{"compound": "interstitial H at the interface between SiO2 and Si0.75Ge0.25(001) strained to the Si lattice", "system": "5.4 Å into the amorphous SiO2 from interface 1, bonded to 1 O at charge +1, bonded to 1 Si at charge -1", "method": "HSE06", "remark": "one site in one model; its depth differs with its charge; this method missed its lab check", "(+1/-1) charge transition level above the VBM of Si0.75Ge0.25 [eV]": 0.53, "(+1/-1) charge transition level below the CBM of Si0.75Ge0.25 [eV]": 0.38, "defect level (+1/-1) above E_V of a-SiO2 [eV]": 4.59, "thermodynamic transition level (+1/-1), energy below the conduction band minimum of amorphous SiO2 [eV]": 2.88}
{"compound": "NiAl", "space_group": "Pm-3m", "system": "free-standing 0.72 nm thick (100) film, 5 atomic layers, both faces Al-terminated, 300 K, current along [011]", "method": "r2SCAN", "remark": "not checked against measurements; a slightly lower magnetic state may exist", "ballistic Landauer conductance per width [G₀/nm]": 11.4, "ballistic conductance per unit cross-sectional area [×10¹⁵ S/m²]": 1.23, "area-normalized ballistic conductance relative to bulk": 1.20, "relative conductivity σ/σ_bulk (constant-τ approximation, same τ for both)": 1.10}
{"compound": "otherwise H-covered Si(001) with a (2×1) reconstruction", "system": "reaction Si2H6(g) → SiH3* + SiH3* (dissociative adsorption; SiH3 goes to the Si atom and SiH3 to the Sn atom) at the two atoms of one dimer (bare Si and bare Sn), 2.36 nm² cell", "method": "RPBE//r2SCAN+rVV10", "remark": "not checked against measurements; one fragment hasn't reached its own site; other bonds change too", "reaction energy relative to the separated reactants [eV]": 0.47}
{"compound": "amorphous InGaZnO4", "system": "In atom (neighbours O at 2.03, 2.13, 2.17 and 2.21 Å; H at 1.78 Å; nearest metal Zn at 3.01 Å; 1.78 Å from the defect) at an O vacancy holding one H (charge +1; as H on metal; the missing O was bonded to 3 In; nearest metals In at 2.0 Å, In at 2.1 Å, In at 2.3 Å, Zn at 3.1 Å and In at 3.1 Å)", "method": "LAK on r2SCAN geometries", "remark": "such values missed their lab check, which had only other elements; a learned potential made the glass", "C_Q(¹¹⁵In) [MHz]": 392, "EFG asymmetry parameter η": 0.83}
{"compound": "ScPtGa", "space_group": "No. 62", "system": "r2SCAN structure, axes b < a < c", "method": "r2SCAN + Boltzmann transport with a constant mean free path", "remark": "this method missed its lab check; a component's sign depends on the scattering that is assumed; the bands' parts of the mean Hall coefficient nearly cancel, so unequal scattering could change even its sign; so anisotropic that a polycrystal's value can lie far from the mean", "low-field Hall coefficient R_0 for H ∥ a at T = 295 K [×10⁻¹⁰ m³/C]": 3.30, "low-field ordinary Hall constant at 295 K for a field applied along the b direction (positive if hole-like) [×10⁻¹⁰ m³/C]": -0.177, "low-field ordinary Hall coefficient R_H at 295 K for B ∥ c [×10⁻¹⁰ m³/C]": -0.766, "directionally averaged low-field Hall coefficient R_0 at T = 295 K [×10⁻¹⁰ m³/C]": 0.784}
{"compound": "amorphous In2O3", "system": "O atom (bonded to 4 In at 2.08 to 2.40 Å), defect-free, quenched sample 1", "method": "HSE06 on r2SCAN geometries", "remark": "such values missed their lab check; a learned potential made the glass", "C_Q (e²qQ/h) of ¹⁷O [MHz]": 4.21}
{"compound": "wurtzite ZnO doped with 16.7% Cd on the cation sites", "system": "stress-free, one quasi-random Zn40Cd8O48 cell, single domain", "method": "r2SCAN+rVV10", "clamped-ion term e33^(0) [C m⁻²]": -0.67, "internal-strain contribution to the piezoelectric constant e33 [C m⁻²]": 2.08, "clamped-ion elastic modulus C33 [GPa]": 291}
{"compound": "m-ZrO2(010) with TiN(001) top and bottom electrodes and 5.5 additional O atoms per nm²", "system": "Ti atom (bonded to 1 O at 1.98 Å and 5 N at 2.04 to 2.20 Å; 3.1 Å from the defect's centre; in the electrode's outer plane) at C on O's site (0.8 Å outside the electrode's outer plane) in a stack", "method": "r2SCAN ΔSCF", "remark": "atoms' shifts narrowly missed their lab check; one small model of the interface; includes a wider rearrangement of the stack; atoms move off their sites", "XPS binding-energy shift of Ti 2p from the same atom's defect-free value [eV]": -0.62}